| Compound | Symmetry | Functional | Cell volume per atom [Å3/atom] |
|---|---|---|---|
| ordered Mg0.8Cd0.2O | No. 166 | hybrid DFT (HSE06) | 10.0 |
| Ge2 Li4 S4 Te3 Zn1 | No. 5 | r2SCAN+rVV10 | 23.4 |
| O13 S2 Te4 | No. 6 | r2SCAN+D4 | 15.2 |
| Hg1 S16 Sn15 | No. 36 | r2SCAN+rVV10 | 24.7 |
| La1 N2 Ti1 | No. 59 | DFT (r2SCAN) | 14.0 |
| Bi1 Li1 Mg7 O16 Sn3 | No. 1 | DFT (r2SCAN) | 11.7 |
| Hf4 Ni2 O1 | No. 227 | DFT (r2SCAN) | 15.6 |
| Co2 Ni1 Pt3 | No. 12 | DFT (r2SCAN) | 13.5 |
| Ca1 Sn1 Te2 | No. 166 | r2SCAN+rVV10 | 32.1 |
| Fe5 Ge1 Y1 | No. 129 | DFT (r2SCAN) | 14.9 |
| Cl3 Mg2 S2 | No. 5 | DFT (r2SCAN) | 25.7 |
| Fe1 Ni1 Si4 | No. 141 | DFT (r2SCAN) | 12.7 |